Computed values

ωB97M-V/SMD//B3LYP-D4 run on first TS on the Si–O cleavage pathway for attack of HF together with H₃O⁺ on the SiGe model cluster Si(GeH₃)₃-OH in water, 3 further explicit waters, etchant at 1 mol/L, its parts already together, associative path; at this point: Si-F forms and H transfer finished: Wiberg bond order (WBO) of the silicon–oxygen bond to the leaving group = 0.50, intrinsic atomic orbital partial charge on the central silicon atom = 0.54 e, IAO charge q(O) of the leaving atom = -0.72 e, WBI(Si–F, forming) = 0.16
LC-ωPBE-D3(BJ)/SMD//B3LYP-D4 run on Si-Si bond cleavage in the anion Si(OH)₃-SiH₂BH₃⁻ by HF₂⁻ in aqueous solution (B-doped Si cluster model), 1 M etchant, 3 more waters treated explicitly, associative channel, distinct from the lowest-lying path found (remark: this method missed its lab check; continuum solvation is poor at so high a charge) finished: ΔG‡(25 °C, largest rise from reactants or any earlier minimum) = 144.4 kJ mol⁻¹
r2SCAN+rVV10 run on Sb2Te3 (space group R-3m), tetradymite structure, in shear on (0001) along [2-1-10], other stresses relaxed finished: strain perpendicular to the slip plane at a shear strain of 1.4% = 0.0 %, strain perpendicular to the slip plane at a shear strain of 2.4% = 0.2 %, strain perpendicular to the slip plane at a shear strain of 3% = 0.4 %, strain perpendicular to the slip plane at a shear strain of 3.5% = 0.5 %, strain perpendicular to the slip plane at a shear strain of 4.4% = 0.7 %, strain perpendicular to the slip plane at a shear strain of 5.2% = 1.2 %
RPBE//rev-vdW-DF2 run on formation of Al(CH₃CH(CH₂)CH₃)(Me-amd)* and CH₃CH(CH₂)CH₃* from the surface-bound amidinate complex Al(CH₃CH(CH₂)CH₃)2(Me-amd) on the Al/Ru-terminated (110) facet of RuAl, Me-amd: N,N'-dimethylacetamidinate finished: transition-state energy referenced to the vapour-phase reactant = 0.84 eV
RPBE on r2SCAN+rVV10 geometries run on short-circuited Hf(0001)/ZrO₂(001)/Hf(0001) capacitor with a polar Pca2_1 film, single-domain film of 8 cation planes, atomically sharp contacts to hcp hafnium strained to match it, polarization with respect to the cubic fluorite phase (remark: the same calculation in HSE06 missed its lab check) finished: electron barrier height for polarization directed away from the interface = 0.60 eV, electron barrier Φ_e at the interface with positive bound polarization charge = 0.44 eV, hole Schottky barrier height with polarization pointing away from the interface = 3.33 eV, hole injection barrier at the electrode to which the polarization points = 3.48 eV
r2SCAN+rVV10 run on bare GaN(10-10), reaction WF6 → WF5* + F* (dissociative adsorption), 0.99 nm² cell (remark: the saddle covers only a later part of the step) finished: ZPE contribution to the surface reaction barrier E_a, referenced to the adsorbed reactant = -0.02 eV, zero-point vibrational energy (ZPVE) correction to the TS energy, relative to the separated reactants = 0.01 eV
ωB97M-V//ωB97X-D3(BJ) run on gaseous WOCl4(thf), name: tetrachlorooxo(tetrahydrofuran)tungsten (remark: an electronic state is unsure) finished: oxygen 2p content of the orbital vacated by vertical electron removal = 59 %, hydrogen 1s content of the orbital vacated by vertical electron removal = 18 %, carbon 2p content of the orbital vacated by vertical electron removal = 11 %, chlorine 3p content of the orbital vacated by vertical electron removal = 10 %, r_rms of the orbital vacated on vertical ionisation = 1.8 Å
rev-vdW-DF2//r2SCAN+rVV10 run on otherwise clean Ge(001)-2×1, reaction Br* + H* → HBr(g) (recombinative desorption) at the two atoms of one dimer (Ge-Br and Sn-H), 2.56 nm² cell (remark: not checked against measurements) finished: overall reaction energy, products separated = 1.41 eV, energy of reaction to the adsorbed products (desorption not included) = 1.11 eV, energy required to desorb the gaseous product = 0.30 eV
HSE06 on r2SCAN geometries run on amorphous gallium zinc oxide with an atomic Ga:Zn ratio of 1:2, Ga atom (bonded to 5 O at 1.84 to 2.14 Å), non-defective cell, melt-quench realization 5 (remark: such values missed their lab check; a learned potential made the glass) finished: nuclear quadrupole coupling constant C_Q of ⁷¹Ga = -24.5 MHz
r2SCAN+rVV10 on rev-vdW-DF2 geometries run on pristine NiAl(110), ordered monolayer of the carboxylic acid C13H26O2 (R-COOH → RCOO* + ½ H2, R = dodecyl), coverage 3.46 molecules nm⁻², 2 per surface cell (remark: not checked against measurements) finished: ΔE_rxn per molecule (vs uncoated surface + gas, negative if favourable) = -2.41 eV, work function of the unfunctionalized surface = 4.86 eV
PW6B95-D3(BJ)//ωB97X-D3(BJ) run on gas-phase abstraction Ru(Me-amd)2(CO)2 + CH3 → Ru(CH3NC(CH2)NCH3)(Me-amd)(CO)2 + CH4, Me-amd: N,N'-dimethylacetamidinate (remark: the same calculation in ωB97M-V missed its lab check on transition metals' reaction enthalpies) finished: reaction enthalpy ΔH_r (298 K) = -47.5 kJ mol⁻¹
ωB97X-D3(BJ) run on gas-phase reaction Mo(cyclo[CH2CHCHCHCHCHCH])(CO)2 + Si(NH2)(OSiH3)3 → MoH(NHSi(OSiH3)3)(cyclo[CH2CHCHCHCHCHCH])(CO)2, second reactant: a molecular model of an amino group on oxide; surface modeled: silicon oxynitride (remark: a species has a lower, rearranged form; the path may end in a higher isomer of the product) finished: H–N distance in the product (broken bond) = 3.58 Å, Mayer bond order (MBO) of the cleaved H–N bond in the product = 0.00, newly formed Mo–H bond distance in the product = 1.69 Å, Mayer bond order of the new Mo-H bond in the product = 0.80, newly formed Mo–N bond distance in the product = 2.14 Å, Mayer bond order of the new Mo-N bond in the product = 0.68
PBEsol (partly with r2SCAN force constants) + T-matrix and Boltzmann transport run on ZnTe (zinc telluride), substitutional F on the Te site (F(Te)), charge state +1, off-center F, free-carrier scattering neglected, defect concentration 1×10²⁰ cm⁻³ (remark: the same calculation in r2SCAN missed its lab check on dopants that give free carriers; the defect's scattering is probably a little low) finished: average rate of phonon scattering by defects at 0.5 THz from bond-stiffness changes alone = 0.98 ns⁻¹, average rate of phonon scattering by defects at 1 THz from bond-stiffness changes alone = 84 ns⁻¹, average rate of phonon scattering by defects at 1.5 THz from bond-stiffness changes alone = 61 ns⁻¹, average rate of phonon scattering by defects at 2 THz from bond-stiffness changes alone = 65 ns⁻¹
r2SCAN+rVV10 run on vacuum-separated Hf₀.₅Zr₀.₅O₂ (011) slab containing 8 cation planes and constructed from the antipolar orthorhombic structure (space group Pbca), 3 H₂O adsorbed on each side of the slab per 73 Å² cell, Hf and Zr on alternating planes, indexed to a 10.0 × 5.2 × 5.1 Å bulk cell (remark: not checked against measurements; sensitive to the arrangement of H) finished: average nearest-neighbour bond length in cation plane 1 starting from the higher-vacuum-level face = 2.095 Å, average nearest-neighbour bond length in cation plane 2 starting from the higher-vacuum-level face = 2.142 Å, average nearest-neighbour bond length in cation plane 3 starting from the higher-vacuum-level face = 2.140 Å, average nearest-neighbour bond length in cation plane 4 starting from the higher-vacuum-level face = 2.141 Å, average nearest-neighbour bond length in cation plane 5 starting from the higher-vacuum-level face = 2.141 Å, average nearest-neighbour bond length in cation plane 6 starting from the higher-vacuum-level face = 2.140 Å
G0W0@ωB97X-D3(BJ)//ωB97X-D3(BJ) run on gaseous cod, name: 1,5-cyclooctadiene finished: binding energy of occupied level 7 counted down from the HOMO, degenerate levels counted once = 13.9 eV, binding energy of occupied level 8 counted down from the HOMO, degenerate levels counted once = 14.4 eV, binding energy of occupied level 9 counted down from the HOMO, degenerate levels counted once = 15.0 eV, binding energy of occupied level 10 counted down from the HOMO, degenerate levels counted once = 15.4 eV, binding energy of occupied level 11 counted down from the HOMO, degenerate levels counted once = 16.3 eV, binding energy of occupied level 12 counted down from the HOMO, degenerate levels counted once = 17.4 eV
dielectric-dependent r2SCAN hybrid on r2SCAN geometries run on InP (indium phosphide) (space group No. 216), Mn substituting for In at the In-core 60° perfect dislocation, Burgers vector 1/2⟨110⟩, line along ⟨110⟩, glide plane (111), core structure: glide set, with a 5/7 ring and a single period, one defect per 16.7 Å of line (remark: the same calculation in r2SCAN missed its lab check in Si; includes the potential of a charged line, which depends on the cell) finished: binding energy to the dislocation in charge state -1 (positive = attractive) = 0.31 eV
rev-vdW-DF2 run on bare m-WO₃(001) surface, ordered monolayer of the phosphonic acid C7H9O3P (R-PO(OH)2 → RPO3H* + H*, R = benzyl, H* on a surface anion) (remark: not checked against measurements; a small difference, which magnifies errors; at one density or more, protons moved, so the layer isn't quite the equation's product) finished: energy change per molecule added on taking the packing density from 1.84 to 3.69 per nm² (negative if energy is released) = -2.5 eV
RPBE//rev-vdW-DF2 run on cyclo[C(CH₃)CH(O)CHCCH](ads) + O(ads) → cyclo[C(CH₃)CCCHCH(O)](ads) + OH(ads) on Ir(100) finished: energy barrier measured from the isolated adsorbed reactants = 1.47 eV
binary-encounter-Bethe (BEB) theory on G0W0 levels//ωB97X-D3(BJ) run on gaseous SiCl(OH)3, name: chlorotrihydroxysilane (remark: not checked against measurements) finished: total electron-impact ionization cross section Q_ion(200 eV) = 9.42 Å², total electron-impact ionization cross section Q_ion(500 eV) = 5.72 Å², total electron-impact ionization cross section Q_ion(1000 eV) = 3.51 Å²
HSE06//r2SCAN+rVV10 run on 4H-SiC(000-1), with one H on each top C atom, after adsorbing 8.1 H per nm², removal of one surface atom as SiH4(g), 0.98 nm² cell (remark: not checked against measurements; a rebuilt layer, which a real surface needn't reach; an upper bound; not fully relaxed; on the hexagonally stacked one of this polytype's two terraces) finished: ΔE_rem (minimum over sites found, any ligands supplied by the surface) = 3.89 eV
HISS run on sinoite (disilicon dinitride oxide), substitutional Co on the Si site (Co(Si)), overall spin moment 5 μB when the defect charge is 0, 4 μB when it is -1 (remark: such values missed their lab check) finished: luminescence band width at 0 K for capture of an electron by the defect with charge 0 = 0.65 eV
r2SCAN on r2SCAN+rVV10 geometries run on hydroxylated (0001) surface of wurtzite ZnO with 5.6 bridging OH groups per nm², surface Zn atom (bonded to 3 O, and to C of the adsorbate; 1.0 Å below the adsorbate-free surface's top heavy atom) beside reacted AlMe3 (split into C2H6Al (on O) and CH3 (on Zn)), surface concentration Γ = 0.92 nm⁻² (remark: the slab has an unscreened polarization field; other products may be lower) finished: ground-state q_Bader(Zn) = 1.10 e, final-state Bader charge of Zn, including the core-hole charge = 1.68 e
ωB97X-D3(BJ) run on protolytic elimination of CH₃OH from Hf(CH₃O)₃(NH₂) + NH₃ to form Hf(CH₃O)₂(NH₂)₂ in the gas phase finished: length of the newly formed Hf–N bond in the first product = 2.06 Å, BO_Mayer(Hf–N) of the new bond in product 1 = 1.05, net atomic charge of Hf in the first product by Hirshfeld partitioning = 0.82 e, length of the newly formed H–O bond in the second product = 0.96 Å, MBO(H–O) for the new bond in the second product = 0.98
r2SCAN ΔSCF on r2SCAN+rVV10 geometries run on bare Rh(111) slab, Cl atom (bonded to Si) of intact adsorbed SiMeCl3, surface concentration Γ = 1.01 nm⁻² (remark: not checked against measurements; at best metastable, as a reacted form is lower) finished: initial-state part of the Cl 2p3/2 shift (relative to Cl bonded to Si in gaseous SiMeCl3, after adding the adsorbate-free surface's work function) = 1.12 eV
DFT-PBEsol run on OH-terminated amorphous InGaZnO₄ (6.9 OH nm⁻²), band of the O-H stretch of hydrogen-bonded OH bonded to Ga and In (one mode per cell) at the reacting site before the step O-H* + O-AlCl2* → (O)2AlCl* + HCl (earlier: AlCl3 monomer binds at O-H and loses Cl as HCl), computational cell 1.2 nm² in area (remark: not checked against measurements; one small patch, and a learned potential made the glass; other bonds also changed, which the equation doesn't show; rough, from few k-points) finished: I_IR per cell (in-plane, x + y) = 2300 km/mol
HSE06 on r2SCAN+rVV10 geometries run on a free-standing (100) film of 6 cation layers cut from polar orthorhombic (Pca21) HfO2, polar axis c, with 1 H2O taken up on each face per 25 Å² cell (remark: not checked against measurements; the bare film is only metastable; sensitive to the arrangement of H) finished: Δ(E_vac − E_VBM) relative to the bare film (bulk VBM, mean of the two faces) = -0.81 eV
rev-vdW-DF2 run on O/Ru(0001) at θ = 1/4 ML, hcp hollow sites, (2×2), band of the skeletal bend at CH bonded to two C and Ru (mixed with the antisymmetric Ru-C stretch of CH bonded to two C and Ru; 4 modes per cell) at the reacting site after the step RuCp2 → Ru(C5H5)* + C5H5*, computational cell 1.0 nm² in area (remark: such values missed their lab check in r2SCAN+rVV10; another conformer than in r2SCAN+rVV10; the product may have lower forms) finished: harmonic vibrational frequency (intensity-weighted average) = 579 cm-1
ωB97M-V/SMD//B3LYP-D4 with no outer waters run on reaction of [TeO(OH)₂(H₂O)] with C₂H₅NO₂ in water to give [TeO(C₂H₅NO₂)(OH)₂] and H₂O, ligand, in any protonation state: glycinate (remark: not checked against measurements, and ωB97M-V/SMD's mean absolute error on binding constants is 9.3 log units) finished: decimal logarithm of the equilibrium constant K at 25 °C = 2.1, ΔG°_rxn(25 °C) = -12.1 kJ mol⁻¹
HSE06-D3(BJ) on r2SCAN+rVV10 geometries run on a bilayer of SnSSe (S-Sn-Se from the bottom) in AbC AcB stacking, sites lettered from the bottom, anions in capitals (remark: not checked against measurements) finished: electrostatic potential jump from the vacuum below to the vacuum above = 603.6 mV
r2SCAN+rVV10 run on antipolar Pbca-Hf₀.₅Zr₀.₅O₂ with 6.25% of the host cations replaced by strontium and 3.12% of the oxygen sites left vacant to compensate, epitaxially strained to the (111) plane of the polar phase at 0% biaxial strain, in its own lowest-energy orientation, single Hf₁₅Zr₁₅Sr₂O₆₂ SQS (remark: not checked against measurements) finished: film energy relative to the polar orthorhombic phase (Pca2_1) film = -22.3 meV per formula unit
DFT-HSE06 run on β-silicon nitride (space group No. 176), vacancy–O defect pair (V(N)–O(N)), N sites with 3 Si ligands, mean bond length 1.73 Å, and 3 Si ligands, mean bond length 1.74 Å, net spin moment 1 μB when the charge is -1 and 0 μB when it is -2 finished: mass-weighted displacement ΔQ between charge states -1 and -2 = 2.43 amu^½ Å, max. atomic displacement, -1/-2 = 0.42 Å
DFT-r2SCAN run on amorphous indium gallium zinc oxide with an atomic ratio of In:Ga:Zn = 1:1:2, O atom (bonded to 3 In and 1 Zn; to 3 In without the defect; 3.89 Å from the defect) at interstitial H (charge -1; as a hydroxyl; nearest metals Ga at 2.3 Å, Ga at 2.4 Å, In at 2.8 Å, In at 2.8 Å and Zn at 2.9 Å) (remark: such values missed their lab check; a learned potential made the glass; it may ionize in a larger cell; metals trap two of the electrons, and in HSE06 such forms are almost never as stable as charge +1; includes a lasting rearrangement of the glass; the sign means little, as η is near 1) finished: ¹⁷O NMR quadrupolar coupling parameter C_Q = -3.28 MHz, EFG asymmetry parameter η = 0.96